First-principles data

r2SCAN predicts that CaMnO3 (Pnma) has a ρ of 4.64 g/cm^3, a ΔE vs. competing phases of 6 meV atom⁻¹ and a cohesive energy of 5.38 eV per atom.

r2SCAN predicts that trigonal Y$_3$P$_2$Se (No. 164) has a ρ of 4.85 g/cm^3, a ΔE vs. competing phases of -5 meV atom⁻¹, a cohesive energy of 5.63 eV per atom and a density of states at the Fermi energy of 0.21 per eV per atom.

r2SCAN gives α-dizirconium oxide phosphate (No. 12) a ρ of 3.72 g/cm^3, a ΔE vs. competing phases of -25 meV atom⁻¹ and a cohesive energy of 6.45 eV per atom.

r2SCAN predicts that Sc6MgRu5 (Immm) has a ρ of 6.49 g/cm^3, a ΔE vs. competing phases of 11 meV atom⁻¹, a cohesive energy of 5.30 eV per atom and a density of states at the Fermi energy of 0.57 per eV per atom.

r2SCAN+rVV10 predicts that hexagonal NaSnN (No. 186) has a ρ of 5.01 g/cm^3, a ΔE vs. competing phases of -18 meV atom⁻¹ and a cohesive energy of 3.36 eV per atom.

r2SCAN predicts that tetragonal LaAgOSe (No. 129) has a ρ of 7.07 g/cm^3, a ΔE vs. competing phases of -45 meV atom⁻¹ and a cohesive energy of 5.26 eV per atom.

r2SCAN gives La7Ni3 (P63mc) a ρ of 6.71 g/cm^3, a ΔE vs. competing phases of -7 meV atom⁻¹, a cohesive energy of 4.35 eV per atom and a density of states at the Fermi energy of 0.95 per eV per atom.

r2SCAN predicts that tetragonal ordered Mg$_{0.5}$Cd$_{0.5}$Te (No. 115) has a ρ of 4.72 g/cm^3, a ΔE vs. competing phases of 3 meV atom⁻¹ and a cohesive energy of 2.64 eV per atom.